DFT results

compound	symmetry	case	theory	remark	result
Mg14MnGa	P-6m2	-	PBEsol	-	DOS within ~0.4 eV of EF 0.453 states/eV per atom; spin polarisation of the electronic states near the Fermi level -23.05 %; maximum site-projected spin moment 3.842 μB
HfZrGa₆	P4/mmm	neutral vacancy on the gallium sublattice (next to 8 Ga and 4 Hf), supercell size: 32 atoms	r2SCAN+SOC	-	DOS within ~0.4 eV of EF 0.332 states/eV per atom
Np2Pd2In	P4/mbm	Ga substituting for In, 1 in 6	rVV10	not the ground state; doubtful: the cells may be in different spin or electronic states, so their differences needn't come from the stated change	DOS within ~0.4 eV of EF 1.830 states/eV per atom; spin polarisation of the electronic states near the Fermi level 65.18 %; net magnetic moment of the simulation cell (spin only) 46.28 μB
Y₂AgNi₃Ge₄	C222	zinc replacing germanium (site 2 of 3), on 1 of 12 sublattice sites	r²SCAN	-	DOS within ~0.4 eV of EF 0.459 states/eV per atom
Ca₃Ir₄Sn₄	I4̄2m	antimony replacing tin, on 1 of 12 sublattice sites	rev-vdW-DF2	-	DOS within ~0.4 eV of EF 0.442 states/eV per atom
ZrMoSi₄C₆	Pmm2	hafnium replacing zirconium, on 1 of 4 sublattice sites	PBEsol	-	DOS within ~0.4 eV of EF 0.187 states/eV per atom
Sn₂Ge₃	Cm	-	HSE06	-	DOS within ~0.4 eV of EF 0.033 states/eV per atom
Sc₅Se₄S	I4/m	neutral scandium-on-selenium antisite defect, supercell size: 30 atoms	HSE06	-	DOS within ~0.4 eV of EF 0.473 states/eV per atom
ScNiSn	P-62m	-	PBEsol	-	DOS within ~0.4 eV of EF 0.397 states/eV per atom
W₄Mo₃C₇	P6̄m2	-	PBEsol	-	DOS within ~0.4 eV of EF 0.192 states/eV per atom; G_Hill 283.6 GPa; E_Hill 685.9 GPa; second-order elastic constant C11 708.8 GPa; second-order elastic constant C12 227.2 GPa; second-order elastic constant C13 184.1 GPa
Mg₂InBi	P4/mmm	silicon replacing bismuth, on 1 of 8 sublattice sites	r²SCAN	-	DOS within ~0.4 eV of EF 0.348 states/eV per atom
Hf3ZrCN2	R3m	Cl substituting for N (next to 6 Hf), 1 in 8	r2SCAN+rVV10	-	DOS within ~0.4 eV of EF 0.396 states/eV per atom
Ta2Co	I4/mcm	Pb substituting for Ta, 25% Pb	LAK	-	DOS within ~0.4 eV of EF 0.717 states/eV per atom
Ti6ZnTe2	P-62m	neutral Zn-on-Ti antisite (11-fold site), 27-atom cell	LDA	-	DOS within ~0.4 eV of EF 0.881 states/eV per atom
Co₂PtNi	P4/mmm	neutral vacancy on the platinum sublattice, supercell size: 32 atoms	PBEsol	-	DOS within ~0.4 eV of EF 1.192 states/eV per atom; spin polarisation of the electronic states near the Fermi level -62.65 %; net magnetic moment of the simulation cell (spin only) 36.76 μB; maximum site-projected spin moment 1.846 μB
Ta5Nb3C8	P4/mmm	neutral Nb vacancy (site 1 of 2), 32-atom cell	r²SCAN	-	DOS within ~0.4 eV of EF 0.311 states/eV per atom